Compound  Symmetry  Theory  Result  observed
BaNb$_2$O$_6$ (barium metaniobate)  C2/m  r2SCAN  mass density 4.93 g/cm3; E$_{hull}$ (compound itself excluded from the hull) 37 meV/atom; cohesive energy 6.63 eV/atom  BaNb2O6 (orthorhombic): density 5.44 g/cm³ (298 K)
kesterite copper zinc germanium sulfide  I$\bar{4}$  r2SCAN  mass density 4.41 g/cm3; E$_{hull}$ (compound itself excluded from the hull) -6 meV/atom; cohesive energy 3.69 eV/atom  Cu2ZnGeS4 (orthorhombic wurtz-stannite, Pmn21): density 4.35 g/cm³ (calculated from X-ray cell)
PoO(TeO$_3$)  C2/c  r2SCAN+rVV10  mass density 6.99 g/cm3; E$_{hull}$ (compound itself excluded from the hull) 22 meV/atom; cohesive energy 3.85 eV/atom  -
hexagonal YGaO$_3$  P6$_3$cm  r2SCAN  mass density 5.58 g/cm3; E$_{hull}$ (compound itself excluded from the hull) 38 meV/atom; cohesive energy 6.09 eV/atom  -
Ra$_4$CuAsS$_3$  P4/nmm  r2SCAN  mass density 6.31 g/cm3; E$_{hull}$ (compound itself excluded from the hull) 61 meV/atom; cohesive energy 4.10 eV/atom; total density of states (TDOS) at E$_F$ 0.11 per eV per atom  -
Pb$_4$Al$_6$O$_{13}$  I$\bar{4}$3m  r2SCAN  mass density 5.31 g/cm3; E$_{hull}$ (compound itself excluded from the hull) 59 meV/atom; cohesive energy 5.57 eV/atom  -
Ba3TiCo11As36  P-3  r2SCAN  mass density 7.05 g/cm3; E$_{hull}$ (compound itself excluded from the hull) 92 meV/atom; cohesive energy 3.61 eV/atom; total density of states (TDOS) at E$_F$ 0.28 per eV per atom  -
MgAl2Si10O24  P1  r2SCAN  mass density 1.81 g/cm3; E$_{hull}$ (compound itself excluded from the hull) 89 meV/atom; cohesive energy 6.32 eV/atom  -
KZr$_2$TaON$_3$  R3m  PBEsol  mass density 7.62 g/cm3; E$_{hull}$ (compound itself excluded from the hull) 92 meV/atom; total density of states (TDOS) at E$_F$ 0.33 per eV per atom  -
Hf$_4$Mo$_4$B$_{16}$H  P3m1  r2SCAN  mass density 9.38 g/cm3; cohesive energy 6.52 eV/atom; total density of states (TDOS) at E$_F$ 0.311 per eV per atom  -
Ti$_2$IrO$_6$  P4$_2$/mnm  PBEsol  mass density 6.78 g/cm3; E$_{hull}$ (compound itself excluded from the hull) 89 meV/atom; total density of states (TDOS) at E$_F$ 0.57 per eV per atom  -
Cu$_{16}$Zn$_8$ThGe$_7$S$_{32}$  P$\bar{4}$2m  r2SCAN  mass density 4.54 g/cm3; E$_{hull}$ (compound itself excluded from the hull) 38 meV/atom; cohesive energy 3.76 eV/atom  -
CsHf$_{10}$CoZn$_3$Bi$_4$  P4mm  r2SCAN  mass density 10.67 g/cm3; E$_{hull}$ (compound itself excluded from the hull) 48 meV/atom; cohesive energy 4.60 eV/atom; total density of states (TDOS) at E$_F$ 0.55 per eV per atom  -
zinc-blende ZnSe  F-43m  r2SCAN+rVV10  mass density 5.34 g/cm3; E$_{hull}$ (compound itself excluded from the hull) -494 meV/atom; cohesive energy 3.02 eV/atom  density 5.27 g/cm³ (300 K), cohesive energy 125 kcal/mol
Y$_3$RuO$_7$  C222$_1$  r2SCAN  mass density 5.61 g/cm3; E$_{hull}$ (compound itself excluded from the hull) -33 meV/atom; cohesive energy 6.54 eV/atom  -
TiCu$_2$As$_2$  P$\bar{3}$m1  r2SCAN+rVV10  mass density 6.86 g/cm3; E$_{hull}$ (compound itself excluded from the hull) 18 meV/atom; cohesive energy 4.28 eV/atom; total density of states (TDOS) at E$_F$ 0.21 per eV per atom  -